Simulation summary

compound & space group & method & result \\
\hline
MgZr2In2 & P4/mbm & DFT-r2SCAN & Zr 4d projected DOS at the Fermi level (states/eV per Zr atom) 0.83; In 5s projected DOS at the Fermi level (states/eV per In atom) 0.004; In 5p projected DOS at the Fermi level (states/eV per In atom) 0.18 \\
orthorhombic Mn$_{5}$SiC & Cmcm, #63 & DFT-r2SCAN & Mn 3d projected DOS at the Fermi level (states/eV per Mn atom) 0.65; Si 3p projected DOS at the Fermi level (states/eV per Si atom) 0.17; C 2p projected DOS at the Fermi level (states/eV per C atom) 0.15 \\
cubic Gd$_{3}$Ni$_{6}$Al$_{2}$ & Im$\bar{3}$m, #229 & DFT-r2SCAN & Gd 5d projected DOS at the Fermi level (states/eV per Gd atom) 0.47; Gd 4f projected DOS at the Fermi level (states/eV per Gd atom) 0.013; Ni 3d projected DOS at the Fermi level (states/eV per Ni atom) 0.24; Al 3p projected DOS at the Fermi level (states/eV per Al atom) 0.37 \\
cubic ScZrCoRu & F$\bar{4}$3m, #216 & DFT-r2SCAN & Sc 3d projected DOS at the Fermi level (states/eV per Sc atom) 0.18; Zr 4d projected DOS at the Fermi level (states/eV per Zr atom) 0.29; Co 3d projected DOS at the Fermi level (states/eV per Co atom) 0.17; Ru 4d projected DOS at the Fermi level (states/eV per Ru atom) 0.23 \\